DFT results

amorphous InGaZnO4 (cooled at 3 K/ps), Zn atom (neighbours O at 1.94, 1.96, 2.11, 2.18 and 2.39 Å; nearest metal Ga at 2.87 Å; 2.77 Å from the defect) at interstitial H (charge 0; as H on metal; nearest metals Zn at 1.8 Å, Zn at 1.9 Å, Ga at 2.5 Å, Zn at 2.8 Å and Ga at 3.2 Å) by r²SCAN (remark: a learned potential made the glass; the structure isn't a minimum in HSE06; the isotropic part lacks core polarization; this form is never the stable one in HSE06) → isotropic ⁶⁷Zn hyperfine coupling constant -8.1 MHz, smallest-magnitude principal component of the zinc-67 hyperfine interaction -7.9 MHz, principal ⁶⁷Zn hyperfine coupling constant of intermediate magnitude -8.1 MHz, principal value of A(⁶⁷Zn) with the largest magnitude -8.3 MHz